Computed values

Formula; Case; Theory; Remark; Result
α-cristobalite SiO₂(101) surface with 4.9 single silanol groups/nm²; "reaction O-Pd(acac)* + HCOOH → O-Pd(O2CH)* + Hacac (co-reactant's ligand exchange; following O-H* + Pd(acac)2 → O-Pd(acac)* + Hacac; the grafted Pd is bonded to one O and one OH of the surface), 1.63 nm² cell"; transition-state theory on HSE06-D3(BJ)//r2SCAN+rVV10; "r2SCAN+rVV10 missed its lab check on barriers; the products lie above the transition state"; "log_10 r for barrier crossing from the gas phase (r in s⁻¹ per unoccupied site, p = 1 Torr, T = 100 °C) -5.5; log_10 r for barrier crossing from the gas phase (r in s⁻¹ per unoccupied site, p = 1 Torr, T = 200 °C) -4.1; log_10 r for barrier crossing from the gas phase (r in s⁻¹ per unoccupied site, p = 1 Torr, T = 300 °C) -3.2; log_10 r for barrier crossing from the gas phase (r in s⁻¹ per unoccupied site, p = 1 Torr, T = 400 °C) -2.5; log10 of the rate constant (s⁻¹) for reaction from the adsorbed state at 100 °C -4.9; log10 of the rate constant (s⁻¹) for reaction from the adsorbed state at 200 °C -1.1"
H-Ge(110) surface with each top Ge atom singly terminated; etch step (*Ge)(*GeH)2Ge• + CH3Cl(g) → (*Ge)(*GeH)2GeCl + CH3(g) (the dangling bond taking Cl from CH3Cl), 1.36 nm² cell; transition-state theory on rev-vdW-DF2//r2SCAN+rVV10; "r2SCAN+rVV10 missed its lab check on barriers; semilocal DFT tends to lower or remove radicals' barriers"; "common logarithm of the rate in s⁻¹ per empty site for crossing the barrier from the gas at 1 Torr and 25 °C 0.4; common logarithm of the rate in s⁻¹ per empty site for crossing the barrier from the gas at 1 Torr and 250 °C 1.8; common logarithm of the rate in s⁻¹ per empty site for crossing the barrier from the gas at 1 Torr and 600 °C 2.9; log10 of the rate constant in s⁻¹ for reaction from the adsorbed state at 25 °C 6.3; log10 of the rate constant in s⁻¹ for reaction from the adsorbed state at 250 °C 9.0"
Si(100)-(2×1), with one F on each dimer atom; etch step CF3(g) → CF3 (on the site's neighbour Si), with none of the surface's bonds parted (the first reaction of CF3• near the Si-Si back bond of (*Si)2(*SiF)SiF), 1.18 nm² cell; transition-state theory on RPBE//r2SCAN+rVV10; "r2SCAN+rVV10 missed its lab check on barriers; another bond may react more easily; semilocal DFT tends to lower or remove radicals' barriers"; "common logarithm of the rate in s⁻¹ per empty site for crossing the barrier from the gas at 1 Torr and 25 °C -16.2; common logarithm of the rate in s⁻¹ per empty site for crossing the barrier from the gas at 1 Torr and 250 °C -8.7; common logarithm of the rate in s⁻¹ per empty site for crossing the barrier from the gas at 1 Torr and 600 °C -4.5"